CH4* on Si-terminated C54-TiSi2(111) with 10.3 preadsorbed CH3* per nm² (supercell area of 1.36 nm²) was studied in rev-vdW-DF2 (remark: the surface itself rearranges; the layer rearranges into a lower form than its reference; the layer has a lower arrangement that the search missed; may include a further rebuilding of the surface), where its C–H bond length in the adsorbate equals 1.10 Å.